DFT results

rhombohedral AlBAs2(11-20) surface [R3m, rhombohedral], 12.8 Å thin film
functional: PET-OMAD-S (machine-learned potential)
surface energy: 0.55 J/m2

tetragonal Mo2BiAgO8 [I-4, tetragonal]
functional: DFT (r2SCAN)
remark: doubtful
hole mass (harmonic mean over directions): 4.934 m_e

monoclinic NbTaTi2Si8 [Pm, monoclinic]
functional: DFT-LDA
density of states within about 0.4 eV of the Fermi level: 0.415 states/eV per atom

monoclinic Ti3Zr2N5(001) surface [C2/m, monoclinic], 19.5 Å thin film
functional: DFT (PBEsol)
work function: 2.28 eV